{"formula": "rhombohedral BaTiO₃", "sg": "R3m, No. 160", "case": "La_Ba, biaxial ε_∥ = -1.6% on (0001), doping level 1/7", "xc": "vdW-DF-cx", "remark": "doubtful: it includes the strain energy of another functional's geometry", "substitution energy [eV]": -1.21}